With HSE06, we obtain for a neutral Al vacancy defect (12-fold site) in CoAl6Si2 (P31m, No. 157) (27-atom supercell, elemental reference states) (remark: doubtful: it includes the strain energy of another functional's geometry) an energy of formation of 1.79 eV.
With GGA-PBEsol, we obtain for an Au substitutional on Pd (site 3 of 3) in YPd6Cu6 (C2/m, No. 12) (substituted fraction x = 1/12) an electronic density of states near the Fermi level (within about 0.4 eV) of 0.347 states/eV per atom.
Calculations on an Al substitutional on Pt (next to 11 Pt and 1 Rh) in RhPt8 (I4/mmm, No. 139) (substituted fraction x = 1/24) with HSE06 yield an electronic density of states near the Fermi level (within about 0.4 eV) of 1.069 states/eV per atom.
With HSE06, we obtain for a (11-20)-oriented surface of YGaGe (P3m1, No. 156) (10.3 Å thin film) (remark: doubtful: it includes the strain energy of another functional's geometry) an E_surf of 0.93 J m-2.